Compound	Space group	Case	Method	Result
Sc3Ta2NbC6	-	(010) film, about 14 Å thick ({11-20} on the underlying hexagonal axes), with Zr for the outermost Sc	HSE06 hybrid DFT	density of states within about 0.2 eV of the Fermi level 0.192 states/eV per atom
(110)-oriented V$_3$Ir surface	Fm$\bar{3}$m	4.2 Å thin film	r2SCAN meta-GGA	density of states within about 0.2 eV of the Fermi level 1.012 states/eV per atom
(100)-oriented RuCu$_5$ surface	C2/m	11.5 Å thin film	HSE06 hybrid DFT	density of states within about 0.2 eV of the Fermi level 0.274 states/eV per atom
IrPd2Sn4	-	(10-11) film, about 11 Å thick (on the ordered crystal's own axes)	DFT-LDA	density of states within about 0.2 eV of the Fermi level 0.512 states/eV per atom
TaFeTe$_2$	P3m1	2D sheet, 1L	DFT-LDA	density of states within about 0.2 eV of the Fermi level 0.750 states/eV per atom; spin polarisation near the Fermi level -33.22 %; largest spin moment on one atom 0.375 μB
CoCu4	-	(0001) film, about 10 Å thick ({111} on the underlying cubic axes), with Ru for the outermost Cu	DFT (PBEsol)	density of states within about 0.2 eV of the Fermi level 1.214 states/eV per atom; spin polarisation near the Fermi level -12.36 %; largest spin moment on one atom 1.645 μB
(311)-oriented A15 tungsten surface	-	4.4 Å thin film	r2SCAN+SOC	density of states within about 0.2 eV of the Fermi level 0.865 states/eV per atom
(101)-oriented Nb$_2$Si surface	I4/mcm	5.9 Å thin film	r2SCAN+SOC	density of states within about 0.2 eV of the Fermi level 0.808 states/eV per atom